Calculated properties

CuCoPtNi (Pmmm), under biaxial strain of +1.5% in the (100) plane, other dimensions fixed; PBE; total density of states (TDOS) at E_F 1.268 states/eV per atom; average electron speed at the Fermi level 2.593 10⁵ m/s; near-E_F spin polarization -66.95 %; highest spin moment of any atom 1.822 Bohr magnetons
MnFePdNi5 (P4/mmm), under biaxial strain of +1.6% in the (100) plane, other dimensions fixed; MACE-MPA-0 (machine-learned potential); strain energy E_s 7.359 meV atom⁻¹; average in-plane stress (tensile positive) 5.889 GPa
WPtS4 (P2/m); LDA; density of states N(E) averaged over approximately E_F ± 0.2 eV 0.469 states/eV per atom
WMo3S8 (Imm2), +5.4% shear strain between [100] and [001]; GFN1-xTB (tight binding) (remark: doubtful: it relaxed to a cell whose proportions differ from the given one's by over 8%); hole effective mass (harmonic mean over directions) 0.960 m_e; strain energy E_s 9.715 meV atom⁻¹; tangential stress 3.275 GPa